First-principles data

Calculations on Cr6ZnSi (P4/mmm, No. 123) with PBEsol (remark: doubtful) yield a volume of 11.8 Å³ per atom.
With TPSS, we obtain for B5N2P2As (I-4m2, No. 119) (remark: doubtful: the gap is so narrow that the bands may be inverted) a mean electron effective mass of 0.24 electron masses.
Calculations on ordered Sn0.375Ge0.375Si0.25 (Pmm2, No. 25) with PET-OMat-S (machine-learned potential) yield a lowest optical phonon at the zone centre (negative if imaginary) of 41.51 cm⁻¹.
With PET-MAD-S 1.6 (machine-learned potential), we obtain for chalcopyrite zinc tin nitride (+2% uniaxial strain along [001], other dimensions held) an energy relative to the unstrained cell of 3.431 meV/atom and a uniaxial stress, positive in tension of 4.075 GPa.
With HSE06, we obtain for ZnHfAs2 (R-3m) a density of states within about 0.2 eV of the Fermi level of 0.177 states/eV per atom and a mean Fermi velocity of 6.404 10⁵ m/s.
With PBEsol, we obtain for Sn2Ge5Si (P3m1) (remark: without LO-TO splitting) a highest zone-center phonon frequency of 367 cm⁻¹.
With PBEsol, we obtain for Ag2MnPbTe4 (I-42m, No. 121) (remark: without LO-TO splitting) a highest zone-center phonon frequency of 230 cm⁻¹.
With HSE12s, we obtain for NaCaAsO4 (I-4) a computed smallest direct gap of 6.078 eV.
Calculations on Cd4Hg4S7Se (P3m1, No. 156) with HSE06 yield a computed band gap of 1.01 eV.
With r2SCAN, we obtain for GaAl5N6 (P31m, No. 157) a volume of 10.6 Å³ per atom.
With HSE12s, we obtain for BaMgB2O5 (C2, No. 5) (+1% biaxial strain in the (100) plane) a computed smallest direct gap of 6.770 eV, an energy relative to the unstrained cell of 0.902 meV/atom and a mean in-plane stress, positive in tension of 1.098 GPa.
With SOGGA11, we obtain for Na2LaBiSe4 (P2/m, No. 10) a formation energy of -1.16 eV per atom.
Calculations on Zr2Pt2SnSi (R3m) with PET-OMat-S (machine-learned potential) yield a shear modulus (Hill average) of 64.05 GPa, a Young's modulus (Hill average) of 167.2 GPa, an elastic constant C11 of 231.0 GPa, an elastic constant C12 of 101.4 GPa, an elastic constant C13 of 95.44 GPa and an elastic constant C33 of 238.1 GPa.
Calculations on Ga3AlN2As2 (Cmm2, No. 35) with r2SCAN yield a computed band gap of 0.00 eV.
Calculations on O (P42/mnm) with mTASK yield a largest spin moment on one atom of 0.849 μB.
With r²SCAN+SOC, we obtain for Ca4LaYN4 (P2/m) (remark: doubtful: it includes the strain energy of another functional's geometry) an energy of mixing from Ca2LaN2 and Ca2YN2 in the R-3m structure of 16.33 meV/atom.